Calculated properties

| Compound | Space group | Functional | Shear elastic modulus [GPa] | E [GPa] | Poisson's ratio ν | Theoretical density [g cm⁻³] | B [GPa] | Ranganathan–Ostoja-Starzewski anisotropy index |
|---|---|---|---|---|---|---|---|---|
| Ir₅Mg₂B₂P | P4/mbm | r2SCAN meta-GGA | 102 | 270 | 0.32 | 14 | 247 | 0.27 |
| intermetallic Ba₂PdPtIn₄ | Amm2 | r2SCAN meta-GGA | 23.2 | 59.8 | 0.29 | 7.90 | 43.7 | 0.98 |
| intermetallic CsRbCdPb | P2₁/m | r2SCAN meta-GGA | 5.6 | 14.4 | 0.30 | 4.91 | 11.7 | 1.8 |
| CaAg₂Si₂ (calcium silver silicide) | I4/mmm | r2SCAN meta-GGA | 44.4 | 113 | 0.28 | 5.43 | 83.9 | 0.14 |
| intermetallic WRhPd | Cmcm | r2SCAN meta-GGA | 116 | 305 | 0.32 | 15 | 282 | 0.26 |
| BiHg4S2Cl5 | P21 | r2SCAN+rVV10 | 9.0 | 24.0 | 0.34 | 6.18 | 23.9 | 0.16 |
| Ca3Au4 | R-3 | r2SCAN meta-GGA | 17.8 | 48.4 | 0.36 | 9.29 | 58.4 | 0.43 |
| VKHBP₂O₉ | P1̄ | r2SCAN+U | 40.0 | 100 | 0.26 | 2.97 | 64.5 | 0.79 |
| Na₃FeO₃ (sodium iron oxide) | Cc | r2SCAN+U | 28.5 | 73.9 | 0.30 | 3.00 | 59.6 | 0.32 |
| HfNbAs (hafnium niobium arsenide) | Pnma | r2SCAN meta-GGA | 92.7 | 236 | 0.27 | 10.7 | 172 | 0.45 |
| La₄Ir₂S (lanthanum iridium sulfide) | C2/m | r2SCAN meta-GGA | 17.7 | 46.8 | 0.33 | 7.51 | 43.2 | 0.34 |
| intermetallic ScAg₃Au | Cm | r2SCAN meta-GGA | 41.9 | 112 | 0.33 | 10.6 | 112 | 1.2 |